Calculated properties

With PBEsol, we obtain for MnCo2Sn (Fm-3m) (+1.5% biaxial strain in the (111) plane) a net magnetization of 1.26 Bohr magnetons per atom. When unstrained MnCo2Sn (L2_1 Heusler, Fm-3m) is measured, the saturation moment per atom is 1.25 μB (magnetic measurements).

Calculations on Pt8Zr (I4/mmm) with HISS yield an atomic volume of 15.4 Å^3/atom.

Calculations on Ba3Ni2O6 (I4/mmm) with OFR2 yield a spin polarisation of the electronic states near the Fermi level of 21.48 % and a maximum local spin moment of 0.762 μB.

With r2SCAN, we obtain for GeSb2S4 (I-4m2) a computed band-gap energy of 0.00 eV.

With PBEsol, we obtain for InB6N4As3 (Imm2) (biaxially strained by -1.6% in the (010) plane) an atomic volume of 9.9 Å^3/atom.

With HSE06+D3, we obtain for Zr2Se3Te (C2/m) (+0.5% [010] uniaxial strain) a maximum distance from Te to its first-shell neighbors of 2.905 Å and a mean transverse strain ε_trans of -0.091 %.

Calculations on MgTaCo4Ga2 (P4/mmm) (+1.5% [110] uniaxial strain) with PBEsol yield an atomic volume of 12.3 Å^3/atom.

Calculations on AgMnF3 (Pm-3m) with r2SCAN yield a DOS near EF (about ±0.2 eV) of 0.179 states/eV per atom, a spin polarisation of the electronic states near the Fermi level of 75.73 % and a maximum local spin moment of 4.524 μB.

With PET-MAD-S 1.6+D3(BJ) (machine-learned potential), we obtain for BeCd4S5 (I-4) (biaxially strained by +1.5% in the (001) plane) an atomic volume of 22.4 Å^3/atom.

With PBEsol, we obtain for Zr4MnCu (P4/mmm) a DOS near EF (about ±0.2 eV) of 1.163 states/eV per atom.

With vdW-DF2, we obtain for BiPOS2 (P4/nmm) (at 1 GPa) an atomic volume of 20.3 Å^3/atom.

Calculations on Ti3MoSi4 (Pmmm) (-1.5% biaxial strain in the (001) plane) with PBEsol yield a DOS near EF (about ±0.2 eV) of 0.594 states/eV per atom, a strain energy per atom of 3.412 meV/atom and a ⟨σ∥⟩ (tension positive) of -2.329 GPa.